Calculated properties

1. Nb-doped β-Ga$_2$O$_3$ (C2/m, 1.67% of Ga sites substituted, 6.3×10²⁰ cm⁻³), periodic array of neutral dopants, site beside 6 O, at the undoped r2SCAN lattice, site symmetry m, no spin-orbit coupling: LAK on r2SCAN geometries (remark: the same calculation in HSE06 missed its lab check; dopant states pin the Fermi level, so the carrier count is an estimate) optical effective mass along a (undoped host with as many electrons in rigid bands) 0.378 m_e, optical effective mass along b (undoped host with as many electrons in rigid bands) 0.373 m_e, optical effective mass normal to a and b (undoped host with as many electrons in rigid bands) 0.365 m_e